DFT results

r²SCAN+rVV10 gives the reaction Ga-O + HF → Ga-F + H-O of one molecule with one Ga-O bond in Ga2O3 (amorphous) (in the absence of the molecule, at one typical unreacted 1.9 Å bond, where the Ga to be attacked has 4 O ligands and the leaving O binds 3 Ga at 101° and 137° to that bond) (remark: a learned potential made the glass) a q_Bader(attacked Ga) of 1.93 e and a Bader charge of the leaving oxygen of -1.31 e.